Calculated properties

| crystal | case | functional | remark | result |
|---|---|---|---|---|
| Al diffusion along the coherent interface of Cu(111) with two sheets of h-BN | lattices matched 1:1 by surface cells, in-plane rotation 0°, BN lattice strained to fit by 0.7% and 0.7% | rev-vdW-DF2 | the same calculation in r2SCAN missed its lab check; an idealized interface | E(substitutional Al) − E(most stable Al state there) 0.00 eV; relative energy of the substitutional Al–vacancy pair on Cu sites, referenced to the most stable Al state there 0.87 eV; energy of the Al interstitial/interstitialcy relative to the lowest-energy Al configuration there 1.13 eV |
| aluminum diffusion along the Σ=5 (001) twist boundary of face-centred cubic Rh | - | r²SCAN | this method missed its lab check | E(substitutional Al) − E(most stable Al state there) 0.00 eV; relative energy of the substitutional Al–vacancy pair on Rh sites, referenced to the most stable Al state there 1.11 eV; energy of the Al interstitial/interstitialcy relative to the lowest-energy Al configuration there 1.24 eV |
| Al diffusion along the coincidence-site-lattice interface between Rh(111) and β-Si3N4(0001) | lattices matched 25:3 by surface cells, in-plane rotation 30°, Si3N4 lattice strained to fit by 2% and 2% | r²SCAN | this method missed its lab check; an idealized interface | E(substitutional Al) − E(most stable Al state there) 0.00 eV; relative energy of the substitutional Al–vacancy pair on Rh sites, referenced to the most stable Al state there 0.70 eV; energy of the Al interstitial/interstitialcy relative to the lowest-energy Al configuration there 1.10 eV |
| Al diffusion along the Σ = 5 symmetrical [001] tilt boundary on the (310) plane in body-centred cubic Mo | - | GGA-PBEsol | the same calculation in r2SCAN missed its lab check | E(substitutional Al) − E(most stable Al state there) 0.00 eV; energy of the Al interstitial/interstitialcy relative to the lowest-energy Al configuration there 1.68 eV |